Simulation summary

Task: estimate the DFT-PBEsol result for HfTiSi2 (Pmm2).
Answer: average DOS within approximately ±0.4 eV of the Fermi level 0.488 states/eV per atom

Q: What does r²SCAN+D3(BJ) give for W2Nb2Se7Te (Pm, monoclinic)?
A: The average DOS within approximately ±0.4 eV of the Fermi level is 0.415 states/eV per atom.